DFT results

According to r2SCAN on r2SCAN+rVV10 geometries, the 2H polytype of WSe₂ (P63/mmc) with antimony replacing 6.25% of the selenium (2.0×10²¹ dopant atoms per cm³) (layered bulk, neutral dopants in a periodic supercell, undoped r2SCAN+rVV10 lattice parameters, without SOC) (remark: not checked against measurements) has a Sb share of the CB edge of 3.1 % and a CBM spin splitting (minority − majority) of 0.029 eV.